{"formula": "BaCuO2 (barium cuprate)", "sg": "Pmma, No. 51", "xc": "PBEsol", "magnetic moment [Bohr magnetons per atom]": 0.08}